TaFeGe (Pnma) / r2SCAN+DMFT at 600 K with a fixed double counting / percentage of magnetic-ion-derived states at the poorer edge of the DMFT gap Eg, reported as 0 if Eg is zero or set by a wide band: 0.00 %
BaAl2O(BO3)2 (R32) / the RPA on formation and cohesion (on r2SCAN's orbitals) / RPA cohesive energy: 6.16 eV/atom / formation energy E_f at the RPA level: -3.11 eV/atom
ScTi2Co3 (P4/mmm), (111) face / r²SCAN / work function Φ: 3.70 eV
Ba2CdS3 (Pnma) / G0W0 from r2SCAN, before the exciton / calculated G0W0 band gap without excitonic effects: 3.69 eV